Fe8Si (I4/mmm), no spin; GGA-PBEsol; electronic density of states near the Fermi level (within about 0.4 eV) 1.486 states/eV per atom; energy difference E − E(FM start) 4.93 meV per Fe atom
CaBi2TiO6 (R3), at 16 GPa; M11-L; theoretical smallest direct gap 3.047 eV
Al5Ni4 (I4/mmm); r2SCAN meta-GGA; average volume per atom 12.4 Å^3/atom
AgAl5 (P-3m1); EAM (force field); average volume per atom 16.6 Å^3/atom
In5AlN4P2 (P3m1); r2SCAN meta-GGA; average volume per atom 17.7 Å^3/atom
FePd2Cu (I4/mmm), 90° spin spiral; r2SCAN meta-GGA; maximum site-projected spin moment 3.474 μ_B; energy relative to the FM-initialized state 96.77 meV per Fe atom
C2H3P (Cmc21), at 3 GPa; HSE06+D3; min. optical phonon freq. at Γ (imag. as negative) 93.70 1/cm
Au2ZnSiSe2Te2 (C2); HSE06 hybrid DFT; E_form -0.26 eV per atom